Computed values

[r²SCAN] CuMnAsS4 in Imma: elastic constant (C44) = 48.3 GPa, elastic constant (C55) = 45.3 GPa, elastic constant (C66) = 22.5 GPa